Computed values

trigonal RuIr2Si2(0001) surface (P-3m1, #164), 10.2 Å film | HSE06 (remark: doubtful: it includes the strain energy of another functional's geometry) | surface energy: 2.2 J/m2